A15 GaNb₃, uniaxially strained by +3% along [001], zero transverse strain / PBE / density of states within about 0.2 eV of the Fermi level: 1.534 states/eV per atom / energy relative to the unstrained cell: 10.40 meV/atom / uniaxial stress, positive in tension: 6.693 GPa
VW2MoSi8 [P2/m] / PET-MAD-S 1.6 (machine-learned potential) / energy of formation: -0.38 eV/atom
Co₂FeNi [P4/mmm] / PBE / density of states within about 0.2 eV of the Fermi level: 0.908 states/eV per atom / mean Fermi velocity: 3.338 10⁵ m/s / spin polarisation near the Fermi level: -55.96 % / largest spin moment on one atom: 2.639 μB
MoReSe₄ [P6̄m2] / PBE+D3(BJ) / energy of formation: -0.39 eV/atom